## reaction Ru(chd)(CO)3* → Ru(chd)(CO)2* + CO* on Ru(0001) precovered with 7.5 H per nm², 1.59 nm² cell, chd: 1,3-cyclohexadiene
rev-vdW-DF2 results
remark: this method missed its lab check on clean surfaces' barriers
energy barrier for the surface reaction from the adsorbed initial state: 0.13 eV
apparent activation energy relative to the gas-phase reactant: -3.39 eV
transition-state energy relative to that on the clean surface, both referenced to the gas phase: 0.15 eV

## SiH(CH3)2(ads) → Si(CH3)2(ads) + H(ads) on the Mo(110) surface
rev-vdW-DF2 results
remark: this method missed its lab check
energy barrier for the surface reaction from the adsorbed initial state: 0.14 eV

## the reaction CH3OH* → CH2OH* + H* on Rh(111) precovered with 9.9 CO per nm², 1.01 nm² cell
r2SCAN+rVV10//rev-vdW-DF2 results
remark: the same calculation in rev-vdW-DF2 missed its lab check on clean surfaces' barriers; the barrier may be too high, as the path starts above the reactants' lowest state; the slab's lower magnetic state isn't used
energy barrier for the surface reaction from the adsorbed initial state: 1.04 eV
reverse activation barrier from the separately adsorbed products: 0.49 eV
transition-state energy relative to that on the clean surface, both referenced to the gas phase: 0.23 eV

## CF3(ads) → CF2(ads) + F(ads) on the Ir(111) surface
r2SCAN+rVV10//rev-vdW-DF2 results
remark: the same calculation in rev-vdW-DF2 missed its lab check
energy barrier for the surface reaction from the adsorbed initial state: 0.29 eV